First-principles data

HSE06 hybrid DFT gives Mg on Cu's site next to Zn on Cu's site in Cu2O (Pn-3m) (remark: the host may rearrange around Mg_Cu–Zn_Cu(0)) a binding energy (positive = bound) for EF = Ev + Eg/2 of 0.40 eV and a binding energy (positive = bound) for neutral pair from neutral constituents of 1.31 eV.